Calculated properties

a free-standing (101) film of 12 cation layers cut from polar orthorhombic (Pca21) ZrO2 (polar axis c, with 3 H2O taken up on each face and 1 × (H⁺ taken off on the positive face and H⁺ added on the negative face) per 37 Å² cell) was studied in r²SCAN+rVV10 (remark: not checked against measurements; sensitive to the arrangement of H), where its vacuum level at the polarization's positive face minus that at its negative face equals 0.13 eV.
Within PBEsol on r²SCAN+rVV10 geometries, a freestanding Hf$_{0.5}$Zr$_{0.5}$O$_{2}$ membrane with (101) faces and 8 cation layers, derived from the polar oIII polymorph (Pca2_1) (polar c axis, layer-by-layer Hf/Zr ordering, OH⁻ and H⁺ adsorbed on the positive and negative faces respectively, each at 1 per 37 Å²) (remark: not checked against measurements; sensitive to the arrangement of H) is found to have a vacuum level at the polarization's positive face minus that at its negative face of 0.11 eV.
Within PBEsol on r²SCAN+rVV10 geometries, a freestanding HfO$_{2}$ membrane with (001) faces and 6 cation layers, derived from the polar oIII polymorph (Pca2_1) (polar c axis, 2 HCl adsorbed on each surface per 26 Å² cell, surfaces labeled by the as-cut polarization) (remark: not checked against measurements; the film left that phase as it relaxed, and what it became depends on the search; sensitive to the arrangement of H) is found to have a vacuum level at the polarization's positive face minus that at its negative face of -0.01 eV.